r²SCAN predicts that an YVO$_4$(100) slab (space group I4$_1$/amd, no. 141) has a valence band maximum below the vacuum level of 7.58 eV.
r²SCAN gives Li$_{13}$Co$_8$Ni$_8$H$_{15}$ (space group I4/mmm, no. 139) (remark: the magnetic order is undecided) a maximum local magnetic moment of 2.06 μB, a saturation magnetization of 0.61 T, a magnitude of the spin polarization at the Fermi level of 66 % and an energy by which FM order is favored over the best competing order of 0.0 meV per magnetic atom.
r2SCAN+rVV10 gives CuPdTe$_3$ (space group P2$_1$/m, no. 11) a calculated density of 7.62 g cm⁻³, an energy above the lowest-energy combination of other phases of 11 meV atom⁻¹, an E$_{coh}$ of 3.44 eV atom⁻¹ and a density of states at the Fermi level of 0.46 per eV per atom.
r2SCAN+rVV10 predicts that In$_2$SnO$_2$ (space group P3m1, no. 156) has a total magnetic moment per atom of 0.00 μB per atom.
r²SCAN gives CsCuFe$_2$Se$_4$ (space group Pma2, no. 28) a mean atomic volume of 29.8 Å^3/atom.
r²SCAN gives GaMo$_3$N$_5$ (space group P2$_1$/m, no. 11) a calculated density of 7.27 g cm⁻³, an energy above the lowest-energy combination of other phases of 100 meV atom⁻¹, an E$_{coh}$ of 5.33 eV atom⁻¹ and a density of states at the Fermi level of 0.08 per eV per atom.
r²SCAN predicts that LiMgH$_3$ (space group C2/m, no. 12) has a mean atomic volume of 10.2 Å^3/atom.
derived from VASP (r2SCAN) and from the RPA on formation and cohesion (on r2SCAN's orbitals) predicts that CuAt (space group F$\bar{4}$3m, no. 216) has a formation energy difference (RPA − DFT) of -0.16 eV atom⁻¹.